DFT-HSE06 predicts that a N$_{O}$ center in monoclinic zirconium oxide (O site with 3 Zr ligands, mean bond length 2.09 Å, net spin moment 0 μB when the charge is +1 and 1 μB when it is 0) (remark: one charge is never the lowest (negative U); a lower electronic state was found; one vibration describes it poorly; from an extrapolated curve; such barriers missed their lab check, and real ones can be far lower) has a classical capture barrier from the configuration-coordinate curves (electron capture at charge +1) of 0.04 eV and a Marcus capture barrier (electron capture at charge +1) of 0.00 eV.
G0W0@ωB97X-D3(BJ)//ωB97X-D3(BJ) gives gaseous InCl2(NSi2H6) (name: dichloro(disilylamido)indium) (remark: not checked against measurements) a binding energy of occupied level 14 (counted from the highest, with levels of like energy grouped) of 24.2 eV, a binding energy of occupied level 15 (counted from the highest, with levels of like energy grouped) of 24.5 eV, a binding energy of occupied level 16 (counted from the highest, with levels of like energy grouped) of 25.0 eV, a binding energy of occupied level 17 (counted from the highest, with levels of like energy grouped) of 26.1 eV, a binding energy of occupied level 18 (counted from the highest, with levels of like energy grouped) of 26.4 eV and a binding energy of occupied level 19 (counted from the highest, with levels of like energy grouped) of 26.8 eV.
r2SCAN ΔSCF on r2SCAN+rVV10 geometries gives a C atom (bonded to 3 H and C; one of 6 alike) of intact adsorbed W(NtBu)2(NMe2)2 on bare Mo(110) (coverage 0.65 per nm²) (remark: not checked against measurements; partly dissociated, with a bond stretched by over 18%; at best metastable, as a reacted form is lower) a core-level C 1s binding-energy shift (relative to C bonded to 3 H and C in gaseous W(NtBu)2(NMe2)2, after adding the adsorbate-free surface's work function) of -0.78 eV, an initial-state part of the C 1s shift (relative to C bonded to 3 H and C in gaseous W(NtBu)2(NMe2)2, after adding the adsorbate-free surface's work function) of 1.53 eV and a final-state (screening) part of the C 1s shift (relative to C bonded to 3 H and C in gaseous W(NtBu)2(NMe2)2, after adding the adsorbate-free surface's work function) of -2.31 eV.
DFT-r2SCAN predicts that an O atom (bonded to 1 In and 3 Zn; 2.98 Å from the defect) at an O vacancy holding one H (charge +1; as H on metal; the missing O was bonded to 1 In and 2 Zn; nearest metals Zn at 1.9 Å, In at 1.9 Å, Zn at 2.4 Å, In at 3.4 Å and In at 3.5 Å) in amorphous In-Zn-O with In:Zn = 2:1 (remark: not checked against measurements; a learned potential made the glass; without the cell's charged background, about 0.2 eV higher per unit of positive charge; with the core hole its sign may differ) has an initial-state O 1s binding-energy shift (relative to its element's mean in the defect-free film) of 0.61 eV and an initial-state O 1s binding-energy shift (relative to the same atom without the defect) of 0.10 eV.